First-principles data

According to r2SCAN on HSE06 geometries, the complex formed by Zr substituting for Y and Ca substituting for Y in cubic Y<sub>2</sub>O<sub>3</sub> (space group Ia-3) (defect charge -1, S = 1/2, Y positions (6 × O, d<sub>avg</sub> = 2.28 Å) and (6 × O, d<sub>avg</sub> = 2.28 Å), ~C1 point symmetry) has a total spin population on the Ca atoms of 0.00 electrons, a total spin population on the O atoms of 0.40 electrons, a total spin population on the Y atoms of 0.37 electrons and a total spin population on the Zr atoms of 0.23 electrons.
According to r2SCAN on HSE06 geometries, the complex formed by N substituting for O and Ca substituting for Hf in monoclinic HfO<sub>2</sub> (space group P2<sub>1</sub>/c) (S = 1/2 center of charge -2 and roughly C1 symmetry, on the O site coordinated by 4 Hf at 2.20 Å on average) has a total spin population on the Ca atoms of 0.03 electrons, a total spin population on the Hf atoms of -0.01 electrons, a total spin population on the N atoms of 0.81 electrons and a total spin population on the O atoms of 0.17 electrons.